DFT results

| Compound | Case | Functional | As-Ga bond length of the newly formed bond in the product [angstrom] | H-Ga bond length of the newly formed bond in the product [angstrom] |
|---|---|---|---|---|
| clean GaN(0001)-2×2 with Ga adatoms | reaction AsH3(g) → AsH2* + H* (dissociative adsorption; AsH2 goes to the Ga rest atom and H to the Ga adatom) at an adatom and the nearest rest atom (bare Ga and bare Ga), 1.05 nm² cell | r²SCAN+rVV10 | 2.45 | 1.82 |